DFT results

compound & system & theory & remark & result \\
\hline
Cl/Ge(001)-(2×1) & reaction SiH4(g) + Cl* → SiH3* + HCl(g) (exchange with a surface group; the two bonds swap partners) at a surface Ge atom, 2.56 nm² cell & transition-state theory on rev-vdW-DF2//r²SCAN+rVV10 & not checked against measurements & log₁₀ of the rate of crossing the barrier from the gas, per free site, in s⁻¹, at p = 1 Torr and T = 300 °C -8.3; log₁₀ of the rate of crossing the barrier from the gas, per free site, in s⁻¹, at p = 1 Torr and T = 400 °C -6.5; log₁₀ of the rate of crossing the barrier from the gas, per free site, in s⁻¹, at p = 1 Torr and T = 500 °C -5.3 \\
α-cristobalite SiO2(101) with 2.4 OSiMe3 and 2.4 OH per nm² & etch step (*O)Si(CH3)3 + COF2(g) → (*O)SiF(CH3)2 + CH3(COF)(g) (COF2 replacing CH3), 1.63 nm² cell & transition-state theory on ωB97M-V//r²SCAN+rVV10 & r2SCAN+rVV10 missed its lab check on barriers; the saddle may be that of another motion & log10 of the rate per vacant site in s⁻¹ for barrier crossing from the gas phase, 1 Torr and 25 °C -24.0; log10 of the rate per vacant site in s⁻¹ for barrier crossing from the gas phase, 1 Torr and 250 °C -13.6; log10 of the rate per vacant site in s⁻¹ for barrier crossing from the gas phase, 1 Torr and 600 °C -7.9; log10 of the surface reaction rate constant in s⁻¹ at 25 °C, from the adsorbed state -18.3; log10 of the surface reaction rate constant in s⁻¹ at 250 °C, from the adsorbed state -5.9; log10 of the surface reaction rate constant in s⁻¹ at 600 °C, from the adsorbed state 0.7 \\
otherwise H-covered Si(110) & reaction SiH4(g) → SiH3* + H* (dissociative adsorption) at two top atoms that surface each other across a trough (bare Si and bare Si), 1.25 nm² cell & transition-state theory on r²SCAN+rVV10 & this method missed its lab check on barriers; a barrierless path may exist & log₁₀ of the rate of crossing the barrier from the gas, per free site, in s⁻¹, at p = 1 Torr and T = 400 °C 3.6; log₁₀ of the rate of crossing the barrier from the gas, per free site, in s⁻¹, at p = 1 Torr and T = 600 °C 3.7; log₁₀ of the rate of crossing the barrier from the gas, per free site, in s⁻¹, at p = 1 Torr and T = 800 °C 3.8; log₁₀ of the rate of crossing the barrier from the gas, per free site, in s⁻¹, at p = 1 Torr and T = 1000 °C 3.9 \\
otherwise H-covered Si(001)-2×1 & reaction GeH4(g) → GeH3* + H* (dissociative adsorption; GeH3 goes to the Ge atom and H to the Si atom) at the two atoms of one dimer (bare Si and bare Ge), 2.36 nm² cell & transition-state theory on ωB97M-V//r²SCAN+rVV10 with a CCSD(T) cluster correction & r2SCAN+rVV10 missed its lab check on barriers & log₁₀ of the rate of crossing the barrier from the gas, per free site, in s⁻¹, at p = 1 Torr and T = 400 °C 1.4; log₁₀ of the rate of crossing the barrier from the gas, per free site, in s⁻¹, at p = 1 Torr and T = 600 °C 1.8; log₁₀ of the rate of crossing the barrier from the gas, per free site, in s⁻¹, at p = 1 Torr and T = 800 °C 2.1; log₁₀ of the rate of crossing the barrier from the gas, per free site, in s⁻¹, at p = 1 Torr and T = 1000 °C 2.4; log10 of the surface reaction rate constant in s⁻¹, starting from the adsorbed state, at 400 °C 8.7; log10 of the surface reaction rate constant in s⁻¹, starting from the adsorbed state, at 600 °C 9.5 \\
bare Si(001)-2×1 surface & reaction Si2H6(g) → Si2H5* + H* (dissociative adsorption; Si2H5 goes to the Si atom and H to the As atom) at the two atoms of one dimer (bare Si and bare As), 2.36 nm² cell & transition-state theory on RPBE//r²SCAN+rVV10 & r2SCAN+rVV10 missed its lab check on barriers; a lower path may exist & log₁₀ of the rate of crossing the barrier from the gas, per free site, in s⁻¹, at p = 1 Torr and T = 400 °C -6.4; log₁₀ of the rate of crossing the barrier from the gas, per free site, in s⁻¹, at p = 1 Torr and T = 600 °C -4.4; log₁₀ of the rate of crossing the barrier from the gas, per free site, in s⁻¹, at p = 1 Torr and T = 800 °C -3.1; log₁₀ of the rate of crossing the barrier from the gas, per free site, in s⁻¹, at p = 1 Torr and T = 1000 °C -2.2 \\